OH-terminated amorphous SiO₂ (4.1 OH nm⁻²), reaction O-[C4H12NSi]* + Ta(NMe2)5 → O-Ta(NMe2)4* + [C4H12NSi]NMe2 (Ta(NMe2)5 = pentakis(dimethylamido)tantalum) at a full inhibitor layer of bis(dimethylamino)dimethylsilane (bound by SiMe2(NMe2)2 + H* → SiC4H12N* + C2H7N; 2.1 per nm²), less one molecule per cell,, 1.45 nm² cell, gas at 10 Pa by transition-state theory on optB88-vdW//r2SCAN+rVV10 (remark: not checked against measurements; from a constrained structure, not a true saddle; one patch of a glass that a learned potential made; the reference layer relaxed to a lower form; the slab has a lower form; with estimated vibrations) → log10(k/s⁻¹) from the adsorbed state at 250 °C -3.6
Si(100)-(2×1), with one H on each dimer atom, etch step (*Si)2(*SiH)SiF + HF(g) → (*Si)(*SiH)SiF2 + *SiH (HF breaking the Si-Si back bond; biaxially strained by -2%), 1.14 nm² cell by r2SCAN+rVV10 (remark: its k-points omit Γ, so the gap may be too wide) → highest occupied level of the slab relative to the vacuum level before reaction -5.24 eV, lowest unoccupied orbital energy of the initial slab on the absolute vacuum scale -3.62 eV
tantalum in Im-3m, #229, free-standing [110] NW (diameter 1.09 nm), 24 atoms per repeat, 300 K, current along the wire by DFT (r2SCAN) (remark: not checked against measurements; magnetic here, unlike the bulk, perhaps spuriously; functionals differ widely on its moments) → ballistic conductance Gb with EF shifted by -0.2 eV 6.57 G₀, ballistic conductance Gb with EF shifted by -0.1 eV 6.77 G₀, ballistic conductance Gb with EF shifted by +0.1 eV 7.46 G₀, ballistic conductance Gb with EF shifted by +0.2 eV 6.71 G₀
InGaZnO₄ (amorphous, quench rate = 3 K/ps), In atom (bonded to 6 O; 3.52 Å from the defect) at an O vacancy holding two H (charge +2; as one H on metal and a hydroxyl; the missing O was bonded to 2 In and 1 Ga; nearest metals Ga at 1.9 Å, In at 2.0 Å, In at 2.3 Å, Ga at 3.3 Å and Zn at 3.6 Å) by DFT (r2SCAN) (remark: not checked against measurements; a learned potential made the glass; without the cell's charged background, about 0.2 eV higher per unit of positive charge; with the core hole its sign may differ) → initial-state In 1s core-level binding energy shift relative to the In average in the defect-free film -0.34 eV, initial-state ΔBE(In 1s) vs. the same atom without the defect 0.10 eV
a-Ga-Zn-O (cation ratio Ga:Zn = 1:5), O atom (neighbours Ga at 1.81 Å (which has 5 O), Ga at 1.83 Å (4 O), Zn at 1.92 Å (4 O); 3.01 Å from the defect) at an O vacancy holding one H (charge -1; as H on metal; the missing O was bonded to 2 Ga and 1 Zn; nearest metals Ga at 1.7 Å, Zn at 1.8 Å, Ga at 2.5 Å, Zn at 3.1 Å and Zn at 3.3 Å) by LAK ΔSCF on r2SCAN geometries (remark: not checked against measurements; a learned potential made the glass; metals trap two of the electrons, and in HSE06 such forms are almost never as stable as charge +1; without the cell's charged background, about 0.2 eV higher per unit of positive charge) → O 1s XPS binding energy shift vs. the mean over O atoms in the defect-free film -0.37 eV
reaction Ti(CH3CH(CH3)O)4(g) + 5 Al(CH3)3(g) → TiAl(s) + 4 Al(CH3CH(CH3)O)(CH3)2(g) + 7/3 CH3CCH(g) + 35/6 H2(g) by optB88-vdW//rev-vdW-DF2 (remark: this method missed its lab check, putting depositions too far uphill) → ΔE_rxn (electronic) 6.77 eV, Gibbs reaction energy at 200 °C, all gases at 1 bar each 2.48 eV, Gibbs reaction energy at 300 °C, all gases at 1 bar each 1.78 eV, Gibbs reaction energy at 400 °C, all gases at 1 bar each 1.08 eV
(Mg, Hf)-codoped w-GaN with Mg on 4.17% and Hf on 4.17% of cation sites, stress-free, one quasi-random Ga44Mg2Hf2N48 cell, single domain by r2SCAN+rVV10 (remark: not checked against measurements) → elastic stiffness C11 343 GPa, elastic stiffness C12 136 GPa, elastic stiffness C13 104 GPa, elastic stiffness C33 365 GPa, elastic stiffness C44 91 GPa
surface reaction Ir(CH₂CHCH₂)₂* → Ir(CH₂CHCH₂)(CH₂CHCH)* + H* on the Si-terminated IrSi(011) surface (axes b < a < c) by r2SCAN+rVV10//rev-vdW-DF2 (remark: the same calculation in rev-vdW-DF2 missed its lab check) → forward barrier Ea,fwd, referenced to the adsorbed reactant 0.94 eV
pristine GaAs(110) after adsorption of 4.4 HF/nm², 1.35 nm² cell by r2SCAN+rVV10 → Q_Bader (mean) of added F bound to 1 Ga -0.74 e, average F-Ga distance for added F with 1 bonded Ga neighbors 1.772 Å
3C-silicon carbide in F-43m, #216, W atom occupying a Si lattice site (W_{Si}), charge +2 by r2SCAN + T-matrix (remark: not checked against measurements; the defect's scattering is probably a little low; a weak resonance can come from the cell's size) → phonon frequency at the scattering resonance 4.1 THz
surface step CHOH(ads) → CH(ads) + OH(ads) on CsCl-structured RuSi(110) with mixed Ru/Si termination by optB88-vdW//rev-vdW-DF2 (remark: the same calculation in rev-vdW-DF2 missed its lab check) → forward barrier Ea,fwd, referenced to the adsorbed reactant 0.71 eV
NH₂/NH-terminated a-Si₃N₄ (4.3 NH₂ nm⁻², 4.3 NH nm⁻²), C atom (bonded to 3 H and In; one of 3 alike) of intact adsorbed InMe3, coverage 0.86 per nm² by r2SCAN ΔSCF on r2SCAN+rVV10 geometries (remark: not checked against measurements; one small patch, and a learned potential made the glass; the surface is metastable, as it has a lower form; at best metastable, as a reacted form is lower) → C 1s CLS (ref.: C bonded to 3 H and In in InMe3 gas) -2.00 eV, initial-state part of the C 1s shift (relative to C bonded to 3 H and In in gaseous InMe3) -0.88 eV, final-state (screening) part of the C 1s shift (relative to C bonded to 3 H and In in gaseous InMe3) -1.12 eV
aqueous reaction between the HF₂⁻ anion and Si(OH)₃-C(SiH₃)₃ (a cluster analogue of SiC or SiCO) that breaks the Si–C linkage, 3 further explicit waters, etchant at 1 mol/L, associative path by PBE0-D3(BJ)/SMD//B3LYP-D4 (remark: this method missed its lab check) → free energy of activation ΔG_act (25 °C, max. rise from reactants or any prior minimum) 81.8 kJ mol⁻¹, log₁₀(k_TST/s⁻¹) per bond (25 °C, [etchant] = 1 M) -1.5
Ru in place of one Mo atom 2.3 Å below the stepped Mo(321) surface by rev-vdW-DF2 (remark: this method missed its lab check on pure metals) → substitutional formation energy E_form (Ru supplied by solid ruthenium, Mo removed to solid molybdenum) 0.78 eV, solute segregation energy (zero at the corresponding site 4.0 Å deep, negative where this site is more stable) 0.25 eV
Ti(NH₃)Br₃* → TiBr₃* + NH₃* on N/Ti-terminated TiN(100) by harmonic transition-state theory on r2SCAN+rVV10//rev-vdW-DF2 (remark: the same calculation in rev-vdW-DF2 missed its lab check on barriers; a lower minimum than the products' lies just after the saddle) → log10 of the reverse rate constant in s⁻¹ at 300 °C, per site at unit coverages 7.4
reaction Co(Me-amd)2(g) + Al(C2H5)3(g) → CoAl(s) + 2 CH3CN(g) + 4 C2H4(g) + 2 HCN(g) + 9/2 H2(g), Me-amd: N,N'-dimethylacetamidinate by r2SCAN+rVV10//rev-vdW-DF2 (remark: this method missed its lab check, putting depositions too far uphill) → ΔE_rxn (electronic) 7.51 eV, Gibbs reaction energy at 200 °C, all gases at 1 bar each -0.60 eV, Gibbs reaction energy at 300 °C, all gases at 1 bar each -1.99 eV, Gibbs reaction energy at 400 °C, all gases at 1 bar each -3.39 eV
graphite (0001) substrate, one impact of a neutral 36 eV Ar atom, incident along the normal, on a line that passes 0.70 Å from C at the top and 0.72 Å from C at the top, slab at 0 K, at the moment of the greatest force on the projectile by DFT (r2SCAN) (remark: not checked against measurements; one trajectory, not a mean) → potential energy with respect to the substrate at rest and the projectile at infinite separation 16.78 eV
slab model of the orthorhombic Pca21 Hf₀.₅Zr₀.₅O₂ (100) surface (free-standing, 6 cation layers), polar axis c, Hf and Zr in alternate planes, 1×2 cell, bare, doped with 1 Ti for Hf per 51 Å² cell, dopants in the middle layers by r2SCAN on r2SCAN+rVV10 geometries (remark: not checked against measurements; the doped film is only metastable) → energy to dissolve rutile TiO₂ in the host and precipitate monoclinic HfO₂ -0.025 eV per Ti
the gas-phase dissociative ionization e⁻ + Ti(NMe2)(OH)3 → Ti(NMe2)(OH)2⁺ + OH + 2 e⁻ by ωB97M-V//ωB97X-D3(BJ) (remark: not checked against measurements) → thermochemical threshold at 0 K 11.09 eV
a Ga dangling bond (backed by two As and one O) near the interface of Al2O3 on cation-terminated In0.5Ga0.5As(001), 0.4 Å into the In0.5Ga0.5As from interface 1, the upper cation-terminated (001) face of In0.5Ga0.5As against Al2O3 by TASK (remark: one site in one model; the same calculation in HSE06 failed its lab check on Si and SiC) → spacing of the (q/q−1) and (q+1/q) charge transition levels, U_eff = ε(q/q−1) − ε(q+1/q), at q = 0 0.33 eV
gas-phase reaction SiCl2(PMe3) → SiCl2 + PMe3 by a collision-limit estimate on ωB97M-V//PBE0-D3(BJ) (remark: not checked against measurements) → upper bound on log10(k∞/s⁻¹) at 200 °C 7.0, upper bound on log10(k∞/s⁻¹) at 300 °C 8.9, upper bound on log10(k∞/s⁻¹) at 400 °C 10.3
L12 Al3Sc in Pm-3m, Rh on Al's site by DFT (PBEsol) (remark: not checked against measurements) → lowest eigenvalue of the elastic dipole tensor (positive for lattice expansion) -3.5 eV, second-largest principal component of the elastic dipole tensor (positive if the defect expands the lattice) -0.9 eV, largest eigenvalue of the defect force-dipole tensor (positive when the defect expands the lattice) -0.9 eV
titanium disilicide in Fddd, #70, In atom occupying a Si lattice site (In_{Si}), with a the shortest axis and c the longest by LAK + defect scattering theory (remark: not checked against measurements) → isotropic average of the dilute-limit defect resistivity per at.% 6.05 μΩ cm per at.%
[BOF(OH)₂]²⁻(aq), tetrahedral, singlet by ωB97M-V/SMD//B3LYP-D4 with 12 explicit outer waters → net IAO charge on the outer-sphere waters -0.66 e
the gas-phase dissociation NbOBr2 → NbBr2 + O by r2SCAN-D4//ωB97X-D3(BJ) (remark: not checked against measurements) → dissociation energy at 0 K 7.47 eV
gaseous BrF4, name: bromine tetrafluoride by r2SCAN-D4//ωB97X-D3(BJ) (remark: not checked against measurements) → IP_vert 12.04 eV, first adiabatic ionization energy 11.00 eV, vertical electron affinity EA_v 3.56 eV, AEA 5.05 eV, anion vertical detachment energy 5.29 eV
Cl at the Σ9 (221)[1-10] symmetric tilt grain boundary in fcc Cu, substituting for Cu, 5.21 solute atoms per nm² by r2SCAN + Landauer transport (remark: this method missed its lab check on pure metals' clean boundaries; the solute changed the boundary's structure) → impurity-induced excess boundary resistance (resistance × area) 0.702 fΩ m², resistance-area product 0.950 fΩ m², average probability of electron reflection 52.0 %, Landauer conductance per unit area 0.5473 ×10¹⁵ S/m²
HfO2 in Pca21, Si on Hf's site next to Si on Hf's site, in its lowest form at each charge by hybrid DFT (HSE06) (remark: not checked against measurements) → change in defect formation energy at -1.5% volumetric strain under hydrostatic deformation, charge state -2, Fermi level at the VBM 206 meV, change in defect formation energy at +1.5% volumetric strain under hydrostatic deformation, charge state -2, Fermi level at the VBM -208 meV, strain-induced shift in formation energy under -2% in-plane biaxial strain on (001), q = -2, EF = E_VBM 290 meV, strain-induced shift in formation energy under +2% in-plane biaxial strain on (001), q = -2, EF = E_VBM -429 meV, ΔEf (q = -2, EF = E_VBM) at -1% strain under uniaxial stress along [100] 65 meV, ΔEf (q = -2, EF = E_VBM) at +1% strain under uniaxial stress along [100] -70 meV
In₂LaPd in Cmcm, #63, r2SCAN structure, axes a < c < b by r2SCAN + Boltzmann transport with a constant mean free path (remark: this method missed its lab check; a component's sign depends on the scattering that is assumed) → weak-field ordinary Hall coefficient at 295 K with the magnetic field along the a axis 1.88 ×10⁻¹⁰ m³/C, ordinary Hall effect (OHE) coefficient in a weak b-axis magnetic field at 295 K (negative for electrons) 3.09 ×10⁻¹⁰ m³/C, RH (ordinary, B → 0, B ∥ c, T = 295 K, negative if electron-like) -0.246 ×10⁻¹⁰ m³/C, 295 K ordinary Hall coeff. (low field, avg. over directions, − for electrons, + for holes) 1.58 ×10⁻¹⁰ m³/C
cubic yttrium oxide in Ia-3, #206, missing O atom (V_{O}), net spin 0 μB at charge +2 and 1 μB at charge +1 by DD-r2SCAN (remark: the host also self-traps holes; such barriers missed their lab check, and real ones can be far lower) → classical h⁺ capture barrier (CCD curve crossing, q_initial = +1) 1.89 eV, Marcus hole-capture barrier, q = +1 1.56 eV
gas-phase formation of Ir(HCOO)(CO)₃ and CH₃CHCH₂ from Ir(CH₂CHCH₂)(CO)₃ and HCOOH by protonolysis by ωB97M-V//ωB97X-D3(BJ) (remark: this method missed its lab check on activation energies) → activation enthalpy at 298 K relative to the separated reactants on the singlet surface 104.5 kJ mol⁻¹
bare RuAl (110) substrate, Zn atom (in C2H5Zn; bonded to C, and to 2 Ru of the surface) of reacted ZnEt2 (split into C2H5Zn (on Ru) and C2H5 (on Ru)), coverage 1.00 per nm² by r2SCAN on r2SCAN+rVV10 geometries (remark: other products may be lower) → ground-state Bader charge of Zn 0.39 e, QTAIM charge of Zn in the presence of the core hole, including the hole's charge 0.67 e, Bader electrons gained by the adsorbate upon core-hole creation (overestimates the charge transfer) 0.79